PBEsol on HSE06 geometries predicts that In on Hf's site in HfO2 in Pca21 (charge -2, spin 1/2, about C1 symmetry, nucleus: O with 3 Hf at 2.08 to 2.17 Å, 2.53 Å from the atom with the most spin) (remark: this charge is never the stable one; the electron may be partly the host's own; the sign means little, as η is near 1) has a quadrupolar coupling constant χ of oxygen-17 of -1.30 MHz.
r2SCAN on HSE06 geometries predicts that a manganese-for-titanium substitution in anatase (TiO2) (charge +1, spin 2, about Cs symmetry, nucleus: O with 1 Mn at 1.88 Å and 2 Ti at 1.95 to 2.02 Å, 1.88 Å from the atom with the most spin, mean of 2 alike) (remark: a lower, rearranged state exists; a state with opposed spins is lower; the ground state is unsure) has a quadrupolar coupling constant χ of oxygen-17 of -3.15 MHz and a spin-up minus spin-down electron count in the atom's Voronoi cell of 0.108 electrons.
r2SCAN on HSE06 geometries predicts that a rhenium-for-gallium substitution in beta-Ga2O3 in C2/m, No. 12 (charge +3, spin 1/2, on the Ga site with 6 O at a mean 2.00 Å, about Cs symmetry, nucleus: O with 1 Re at 1.89 Å and 2 Ga at 1.96 Å, 1.89 Å from the atom with the most spin) has a quadrupolar coupling constant χ of oxygen-17 of 3.28 MHz and a spin-up minus spin-down electron count in the atom's Voronoi cell of -0.013 electrons.
r2SCAN on HSE06 geometries gives an iridium interstitial in α-Al2O3 (charge +2, spin 1/2, about Ci symmetry, nucleus: O with 4 Al at 1.85 to 1.99 Å, 4.68 Å from the atom with the most spin, mean of 2 alike) a quadrupolar coupling constant χ of oxygen-17 of 2.19 MHz and a spin-up minus spin-down electron count in the atom's Voronoi cell of 0.006 electrons.
r2SCAN on HSE06 geometries gives Cr on Ti's site in tetragonal SrTiO3 in I4/mcm (charge 0, spin 1, about C1 symmetry, nucleus: O with 1 Ti at 1.90 Å, 1 Cr at 1.99 Å and 3 Sr at 2.68 to 2.77 Å, 1.99 Å from the atom with the most spin) (remark: some of the distortion may be the host's own) a quadrupolar coupling constant χ of oxygen-17 of -2.23 MHz and a spin-up minus spin-down electron count in the atom's Voronoi cell of 0.001 electrons.
r2SCAN on HSE06 geometries gives a gallium–scandium defect pair (Ga_Zr–Sc_Zr) in baddeleyite (ZrO2) (charge -1, spin 1/2, about C1 symmetry, nucleus: O with 1 Ga at 2.11 Å, 1 Zr at 2.28 Å and 1 Sc at 2.29 Å, with the most spin) (remark: this charge is never the stable one) a quadrupolar coupling constant χ of oxygen-17 of -13.6 MHz and a spin-up minus spin-down electron count in the atom's Voronoi cell of 0.839 electrons.
r2SCAN on HSE06 geometries predicts that a germanium–germanium defect pair (Ge_Y–Ge_Y) in cubic Y2O3 in Ia-3, No. 206 (charge +1, spin 1/2, on the Y site with 6 O at a mean 2.28 Å and the Y site with 6 O at a mean 2.28 Å, about C1 symmetry, nucleus: O with 3 Y at 2.17 to 2.23 Å, 2.6 Å from the atom with the most spin) (remark: this charge is never the stable one) has a quadrupolar coupling constant χ of oxygen-17 of -2.13 MHz and a spin-up minus spin-down electron count in the atom's Voronoi cell of 0.081 electrons.
r2SCAN on HSE06 geometries gives a sulfur-for-oxygen substitution in HfZrO4 in Pc, No. 7 (polar orthorhombic phase, Hf and Zr in alternate (001) planes, charge +3, spin 1/2, on the O site with 2 Hf and 1 Zr at a mean 2.11 Å, about C1 symmetry, nucleus: O with 2 Hf at 2.11 to 2.43 Å and 2 Zr at 2.24 to 2.27 Å, 2.54 Å from the atom with the most spin) (remark: this charge is never the stable one) a quadrupolar coupling constant χ of oxygen-17 of -1.19 MHz and a spin-up minus spin-down electron count in the atom's Voronoi cell of 0.025 electrons.
r2SCAN on HSE06 geometries gives an oxygen divacancy (Va_O–Va_O) in zircon-type ZrSiO4 (charge +1, spin 1/2, about C2v symmetry, nucleus: O with 1 Si at 1.63 Å and 2 Zr at 2.16 to 2.24 Å, 3.52 Å from the atom with the most spin, mean of 4 alike) a quadrupolar coupling constant χ of oxygen-17 of -2.31 MHz and a spin-up minus spin-down electron count in the atom's Voronoi cell of 0.018 electrons.
PBEsol on HSE06 geometries predicts that Mn on Hf's site in HfSiO4 in I41/amd (charge +2, spin 5/2, about Cs symmetry, nucleus: O with 1 Si at 1.72 Å and 1 Mn at 2.07 Å, 2.07 Å from the atom with the most spin) (remark: the sign means little, as η is near 1) has a quadrupolar coupling constant χ of oxygen-17 of 2.60 MHz.
r2SCAN on HSE06 geometries gives S on O's site next to interstitial Cu in alpha-quartz SiO2 in P3221 (charge 0, spin 1/2, about C1 symmetry, nucleus: O with 2 Si at 1.61 to 1.66 Å, 2.86 Å from the atom with the most spin) (remark: this charge is never the stable one) a quadrupolar coupling constant χ of oxygen-17 of -4.11 MHz and a spin-up minus spin-down electron count in the atom's Voronoi cell of 0.109 electrons.
r2SCAN on HSE06 geometries gives a zirconium-for-magnesium substitution in MgO (charge 0, spin 1, about D4h symmetry, nucleus: O with 5 Mg at 2.02 to 2.14 Å and 1 Zr at 2.21 Å, 2.21 Å from the atom with the most spin, mean of 4 alike) a quadrupolar coupling constant χ of oxygen-17 of -1.10 MHz and a spin-up minus spin-down electron count in the atom's Voronoi cell of 0.067 electrons.
DD-PBE0 on HSE06 geometries gives a tungsten–vacancy defect pair (W_In–Va_Zn) in InGaZnO4 in P2/m, No. 10 (Ga and Zn ordered in rows, charge 0, spin 1/2, on the In site with 6 O at a mean 2.19 Å, about C1 symmetry, nucleus: O with 1 Ga at 1.92 Å, 2 In at 2.16 to 2.19 Å and 1 W at 2.60 Å, 2.6 Å from the atom with the most spin) (remark: sensitive to the k-mesh) a quadrupolar coupling constant χ of oxygen-17 of -1.77 MHz and a spin-up minus spin-down electron count in the atom's Voronoi cell of 0.012 electrons.